Computed values

PdRh2Pt [I-4m2]; PBEsol; elastic Debye temperature θD: 385.3 K
In3AuO6 [No. 2]; MACE-MPA-0 (machine-learned potential); elastic Debye temperature θD: 347.6 K